DFT results

crystal, functional, remark, result
Ti3Pd5 on Si(110), r²SCAN with HSE06 band edges, this method failed its lab check, Schottky barrier Φn 0.51 eV; Schottky barrier Φp 0.61 eV
Sc contact to InAlAs₂ (001), r²SCAN with HSE06 band edges, this method failed a lab check: a barrier's change between two contacts on one III–V crystal; this method failed a lab check: a barrier's change between two nitrides or other such compounds on Si or Ge, Schottky barrier Φn 0.43 eV; Schottky barrier Φp 0.93 eV
rhombohedral InGaZnO₄ (112̄0) covered by orthorhombic Cu₃Sn (100), r²SCAN+rVV10 with HSE06 band edges, this method failed a lab check: a barrier's change between two metals on one substrate, Schottky barrier Φn 0.28 eV; Schottky barrier Φp 2.71 eV
tetragonal HfSiO₄ (100)/tetragonal TiAl (001) junction, r²SCAN+rVV10, this method missed its lab check, bulk static εzz of the film material (z along the film normal) 11.4; bulk high-frequency dielectric constant of the film material along the film normal 3.66
ZnS₁₋ₓSeₓ (x = 0.125)/ZnS (substrate: Zn₀.₉₃₇₅Cd₀.₀₆₂₅S(110)), HSE06+SOC, -, ΔEc (ZnS relative to ZnS₀.₈₇₅Se₀.₁₂₅) 0.003 eV; ΔEv (ZnS₀.₈₇₅Se₀.₁₂₅ relative to ZnS) 0.145 eV; calculated energy gap of ZnS₀.₈₇₅Se₀.₁₂₅ 3.178 eV; calculated energy gap of ZnS 3.326 eV
LaZn contact to diamond (001), DFT-r2SCAN, -, interface energy E_int 2.22 J/m²
Ho contact to InGaP₂ (001), DFT-r2SCAN, -, interface energy E_int -3.76 J/m²
Fd-3m ScNi2(100) on Pnma Mg2SiO4(010), r²SCAN+rVV10, this method failed a lab check: work of separation, work of separation W_sep 2.20 J/m²
monoclinic Lu₂SiO₅ (101̄) on a cubic InAs (110) substrate, r²SCAN+rVV10 with HSE06 band edges, -, ΔEv (Lu₂SiO₅ relative to InAs) -2.89 eV; ΔEc (Lu₂SiO₅ relative to InAs) 3.34 eV
P213 CoSi(100) on Cm B4C(010), r²SCAN+rVV10, -, shortest interatomic distance across the interface 1.81 angstrom; interface dipole potential step ΔV -0.23 eV
a-Ca₀.₈La₀.₂O₀.₉₄N₀.₁ gate dielectric on monolayer MoS₂, DFT-r2SCAN, a learned potential made the glass; this method failed its lab check, insulator density 3.583 g/cc; ion-clamped dielectric constant of the insulator 4.073
Rh2Sn on ZnO(0001), DFT-r2SCAN, -, interface energy E_int 1.27 J/m²
cubic ZnSe (110)/SiO₂ (100) (P4₁2₁2) junction, r²SCAN+rVV10, -, shortest interatomic distance across the interface 1.84 angstrom
P-6m2 MoP(10-10) on I4/m XeIF7(001), r²SCAN+rVV10, -, shortest interatomic distance across the interface 3.16 angstrom; interface dipole potential step ΔV -0.78 eV
HfSi₂ contact to GaAs (001), DFT-r2SCAN, -, interface energy E_int 0.09 J/m²
P63/mmc C(0001) on C2/m In2Si2O7(110), r²SCAN+rVV10, this method failed a lab check: work of separation, work of separation W_sep 0.33 J/m²